crystal  system  method  remark  intensity-weighted band centre (harmonic) [cm-1]
α-cristobalite SiO<sub>2</sub>(101) surface with 4.9 single silanol groups per nm²  band of the bend of CH bonded to two C and Hf (mixed with the bend of OH bonded to Si; the 5th highest in wavenumber of 6 such; 3 modes per cell) at the reacting site after the step O-Hf(C5H5)(NMe2)2* → O-HfH(C5H5)(NMe2)* + MeN=CH2 (earlier: HfCp(NMe2)3 binds at O-H and loses NMe2 as HNMe2), 1.6 nm² cell  r²SCAN+rVV10  such values missed their lab check in r2SCAN+rVV10; the product may have lower forms  923